{"compound": "Ga2LaPd2Sc", "space_group": "#164", "method": "DFT-r2SCAN", "density of states within about 0.2 eV of the Fermi level [states/eV per atom]": 0.677, "Drude plasma energy (mean over directions) [eV]": 3.975, "Drude plasma energy (in the basal plane) [eV]": 4.018, "Drude plasma energy (along c) [eV]": 3.889, "resistivity times mean free path, ρλ (mean over directions) [10⁻¹⁶ Ω m²]": 14.68, "resistivity times mean free path, ρλ (in the basal plane) [10⁻¹⁶ Ω m²]": 15.95}
{"compound": "CdO", "space_group": "#154", "system": "at the lattice parameters of HgO", "method": "rev-vdW-DF2", "density of states within about 0.4 eV of the Fermi level [states/eV per atom]": 0.223}
{"compound": "TaPd2Al", "space_group": "P4/mmm", "method": "DFT-r2SCAN", "lattice constant a [Å]": 2.887, "lattice constant c [Å]": 7.229, "density [g/cm³]": 11.60, "mean distance to the nearest neighbour [Å]": 2.663, "shortest distance from Al to its first shell of neighbours [Å]": 2.596, "longest distance from Al to its first shell of neighbours [Å]": 2.887}
{"compound": "AlAuLaSi2", "space_group": "#107", "method": "DFT-r2SCAN", "resistivity times mean free path, ρλ (along c) [10⁻¹⁶ Ω m²]": 37.58}
{"compound": "CoInRuSc", "space_group": "#216", "method": "PET-OMat-S (machine-learned potential)", "shear modulus (Hill average) [GPa]": 58.92, "Young's modulus (Hill average) [GPa]": 154.5, "elastic constant C11 [GPa]": 204.7, "elastic constant C12 [GPa]": 102.6, "elastic constant C44 [GPa]": 64.83, "Poisson's ratio (Hill average)": 0.311}
{"compound": "RuTi3", "space_group": "#123", "method": "rVV10", "volume [Å³/atom]": 16.0}
{"compound": "CdLiRbSe2", "space_group": "#119", "system": "at the lattice parameters of RbLiCdS2", "method": "DFT-PBEsol", "remark": "without LO-TO splitting", "top optical phonon [cm-1]": 345}
{"compound": "CaF6Si", "space_group": "#148", "method": "DD-RSH-CAM", "calculated band gap [eV]": 15.33}